{"formula": "B3C2N3", "sg": "R-3c, #167", "xc": "r2SCAN+rVV10", "formation energy from the elements [eV atom⁻¹]": -0.98}
{"formula": "Li3C2I", "sg": "R3m, #160", "xc": "r²SCAN", "formation energy from the elements [eV atom⁻¹]": -0.38}
{"formula": "Y2ZnAs2Se", "sg": "R3m, #160", "xc": "r2SCAN+rVV10", "formation energy from the elements [eV atom⁻¹]": -1.48}
{"formula": "SrNbVO6", "sg": "Pnc2, #30", "xc": "r²SCAN", "formation energy from the elements [eV atom⁻¹]": -2.98}
{"formula": "krypton(II) fluoride", "sg": "P212121, #19", "xc": "r2SCAN+rVV10", "formation energy from the elements [eV atom⁻¹]": -0.11, "measured": "KrF2 (solid): formation enthalpy = 18.8 kJ/mol (298 K)"}
{"formula": "CaYNiF7", "sg": "Pnma, #62", "xc": "r2SCAN+U", "formation energy from the elements [eV atom⁻¹]": -3.70}
{"formula": "BaSiBi", "sg": "C2/m, #12", "xc": "r²SCAN", "formation energy from the elements [eV atom⁻¹]": -0.65}
{"formula": "La9Co2Bi9", "sg": "I4/mmm, #139", "xc": "PBEsol", "formation energy from the elements [eV atom⁻¹]": -0.85}
{"formula": "NiBF6", "sg": "P-1", "xc": "r2SCAN+U", "formation energy from the elements [eV atom⁻¹]": -2.42}
{"formula": "Sr3ZrSe5", "sg": "C2/c, #15", "xc": "r²SCAN", "formation energy from the elements [eV atom⁻¹]": -2.05}
{"formula": "Ru3Se5F2", "sg": "Pca21", "xc": "r2SCAN+rVV10", "formation energy from the elements [eV atom⁻¹]": -0.85}
{"formula": "NiCu4P2", "sg": "Cmcm, #63", "xc": "r2SCAN+rVV10", "formation energy from the elements [eV atom⁻¹]": -0.18}